DFT results

Task: estimate the the study of doping limits (r2SCAN, against HSE06's band edges) result for the scandium aluminum carbide ScAl₃C₃ in P6₃/mmc, #194.
Answer: p-type Fermi-level pinning energy above the valence-band maximum -0.22 eV and CBM energy minus n-type Fermi-level pinning energy -0.94 eV

Task: estimate the the study of doping limits (r2SCAN+rVV10, against HSE06's band edges) result for the zinc tin telluride Zn₂₆SnTe₂₇ in P3m1, #156.
Answer: p-type Fermi-level pinning energy above the valence-band maximum -0.84 eV and CBM energy minus n-type Fermi-level pinning energy 1.41 eV

Q: What does the study of doping limits (r2SCAN, against HSE06's band edges) give for MgAl₂GeP₄ in Pmn2₁, #31?
A: The p-type Fermi-level pinning energy above the valence-band maximum is 0.86 eV, the CBM energy minus n-type Fermi-level pinning energy is 0.49 eV and the minimum of the electron and hole doping limits is 0.49 eV.

Task: estimate the the study of doping limits (r2SCAN, against HSE06's band edges) result for the silver zinc iridium oxide AgZn₂IrO₄ in P-3m1, #164.
Answer: p-type Fermi-level pinning energy above the valence-band maximum -2.31 eV and CBM energy minus n-type Fermi-level pinning energy 0.97 eV

Q: What does the study of doping limits (r2SCAN+rVV10, against HSE06's band edges) give for silicon(IV) selenide in P2/c, #13?
A: The p-type Fermi-level pinning energy above the valence-band maximum is -0.85 eV, the CBM energy minus n-type Fermi-level pinning energy is -0.57 eV and the higher of the two doping limits, each measured into the gap from its band edge is -0.57 eV.

Q: What does the study of doping limits (r2SCAN, against HSE06's band edges) give for Cu₄Si₅O₁₂ in I-4, #82?
A: The p-type Fermi-level pinning energy above the valence-band maximum is -0.84 eV.

Q: What does the study of doping limits (r2SCAN, against HSE06's band edges) give for Mg2BeGa4Al2Te12 in C2?
A: The p-type Fermi-level pinning energy above the valence-band maximum is 0.80 eV, the CBM energy minus n-type Fermi-level pinning energy is 0.73 eV and the minimum of the electron and hole doping limits is 0.73 eV.

Task: estimate the the study of doping limits (r2SCAN, against HSE06's band edges) result for NaIn₇As₆Te₂ in P-4m2, #115.
Answer: p-type Fermi-level pinning energy above the valence-band maximum 0.37 eV and CBM energy minus n-type Fermi-level pinning energy -0.52 eV

Q: What does the study of doping limits (r2SCAN, against HSE06's band edges) give for the samarium bismuth oxide Sm₃BiO₆ in Ia-3, #206?
A: The p-type Fermi-level pinning energy above the valence-band maximum is 0.53 eV and the CBM energy minus n-type Fermi-level pinning energy is 1.80 eV.

Task: estimate the the study of doping limits (r2SCAN, against HSE06's band edges) result for ScSbO4 in I41md.
Answer: p-type Fermi-level pinning energy above the valence-band maximum 1.94 eV and CBM energy minus n-type Fermi-level pinning energy -0.17 eV

Task: estimate the the study of doping limits (r2SCAN, against HSE06's band edges) result for RbCuSe in P63/mmc.
Answer: p-type Fermi-level pinning energy above the valence-band maximum -1.26 eV and CBM energy minus n-type Fermi-level pinning energy 0.78 eV

Task: estimate the the study of doping limits (r2SCAN+rVV10, against HSE06's band edges) result for tungsten sulfide selenide in R3m, #160.
Answer: p-type Fermi-level pinning energy above the valence-band maximum -1.52 eV and CBM energy minus n-type Fermi-level pinning energy -0.94 eV

Task: estimate the the study of doping limits (r2SCAN, against HSE06's band edges) result for the hafnium tin oxide HfSn₂O₆ in P4₂/mnm, #136.
Answer: p-type Fermi-level pinning energy above the valence-band maximum 0.59 eV and CBM energy minus n-type Fermi-level pinning energy -0.55 eV

Q: What does the study of doping limits (r2SCAN, against HSE06's band edges) give for the magnesium cadmium oxide MgCd₂O₃ in Immm, #71?
A: The p-type Fermi-level pinning energy above the valence-band maximum is 0.56 eV and the CBM energy minus n-type Fermi-level pinning energy is -0.94 eV.

Task: estimate the the study of doping limits (r2SCAN, against HSE06's band edges) result for the cesium samarium magnesium selenide CsSmMgSe₃ in Cmcm, #63.
Answer: p-type Fermi-level pinning energy above the valence-band maximum 0.32 eV and CBM energy minus n-type Fermi-level pinning energy 0.06 eV

Task: estimate the the study of doping limits (r2SCAN, against HSE06's band edges) result for Cu₃Mg₂In₃Si₄S₁₆ in P-4, #81.
Answer: p-type Fermi-level pinning energy above the valence-band maximum 0.77 eV, CBM energy minus n-type Fermi-level pinning energy 1.11 eV and minimum of the electron and hole doping limits 0.77 eV

Task: estimate the the study of doping limits (r2SCAN, against HSE06's band edges) result for lithium borocarbide in P6₃/mmc, #194.
Answer: p-type Fermi-level pinning energy above the valence-band maximum -0.62 eV and CBM energy minus n-type Fermi-level pinning energy -1.00 eV

Q: What does the study of doping limits (r2SCAN+rVV10, against HSE06's band edges) give for half-Heusler HfPdSn?
A: The p-type Fermi-level pinning energy above the valence-band maximum is -0.74 eV and the CBM energy minus n-type Fermi-level pinning energy is -0.73 eV.

Task: estimate the the study of doping limits (r2SCAN, against HSE06's band edges) result for MgHgCdZnTe4 in I-4.
Answer: p-type Fermi-level pinning energy above the valence-band maximum -0.02 eV and CBM energy minus n-type Fermi-level pinning energy 0.17 eV

Q: What does the study of doping limits (r2SCAN+rVV10, against HSE06's band edges) give for RbDyS2 in R-3m?
A: The p-type Fermi-level pinning energy above the valence-band maximum is -0.16 eV and the CBM energy minus n-type Fermi-level pinning energy is -0.93 eV.

Q: What does the study of doping limits (r2SCAN, against HSE06's band edges) give for kesterite Ag2ZnGeS4 in I-4?
A: The p-type Fermi-level pinning energy above the valence-band maximum is 0.20 eV, the CBM energy minus n-type Fermi-level pinning energy is 0.58 eV and the higher of the two doping limits, each measured into the gap from its band edge is 0.58 eV.

Q: What does the study of doping limits (r2SCAN+rVV10, against HSE06's band edges) give for Al2Te3 in Cc?
A: The p-type Fermi-level pinning energy above the valence-band maximum is -0.17 eV, the CBM energy minus n-type Fermi-level pinning energy is 0.26 eV and the minimum of the electron and hole doping limits is -0.17 eV.

Task: estimate the the study of doping limits (r2SCAN, against HSE06's band edges) result for the sodium erbium iridium sulfide Na₃Er₂IrS₆ in C2/m, #12.
Answer: p-type Fermi-level pinning energy above the valence-band maximum -0.17 eV and CBM energy minus n-type Fermi-level pinning energy 1.58 eV

Q: What does the study of doping limits (r2SCAN, against HSE06's band edges) give for the gallium vanadium oxide Ga₃VO₇ in R3m, #160?
A: The p-type Fermi-level pinning energy above the valence-band maximum is 1.91 eV.